Computed values

Formula; Space group; Case; Theory; Remark; Emission bandwidth at 0 K for hole capture by a center of charge -2 [eV]
α-Al2O3; -; substitutional Te on the O site (TeO), M_tot = 1 μ_B at q = -1, M_tot = 0 μ_B at q = -2; HISS; "one charge is never the lowest (negative U); such values missed their lab check"; 0.89
zinc-blende SiGe; F-43m, No. 216; germanium divacancy (VGe–VGe), ordered alloy, total magnetic moment 1 μB for q = -1 and 0 μB for q = -2; r²SCAN; "the same atoms are lower as another defect; such values missed their lab check"; 0.06